## amorphous Si3N4 with 4.3 NH2 and 4.3 NH per nm², carrying the product of N-H* + Ru(acac)3 → N-Ru(acac)2* + Hacac, H2 adsorbed, 2.33 nm² surface unit cell
optB88-vdW//r2SCAN+rVV10 results
remark: not checked against measurements; one patch of a glass that a learned potential made; the slab has a lower form
non-dissociative adsorption energy (negative if bound): -0.11 eV